DFT results

crystal & case & method & remark & defect-induced band shift relative to the Fermi level in cation plane 1 [eV] & defect-induced band shift relative to the Fermi level in cation plane 2 [eV] & defect-induced band shift relative to the Fermi level in cation plane 3 [eV] & defect-induced band shift relative to the Fermi level in cation plane 4 [eV] & defect-induced band shift relative to the Fermi level in cation plane 5 [eV] & defect-induced band shift relative to the Fermi level in cation plane 6 [eV] \\
\hline
MFM capacitor at V = 0 (film: Pca21 Hf0.5Zr0.5O2 (001), both electrodes: Zr (0001)) & 8 cation planes thick, ordered alloy, hcp Zr strained to fit the film, abrupt single-domain model, polarization counted from cubic fluorite, polarized from bottom to top, with one O moved from the film's outermost layer into the electrode at the top interface, one per 79 Å², neutral cell, planes counted from the interface that the polarization points away from & r2SCAN+rVV10 & not checked against measurements; the electrode is strained by up to 6.6%; an electrode reconstructed & -0.02 & -0.06 & -0.09 & -0.12 & -0.14 & -0.18 \\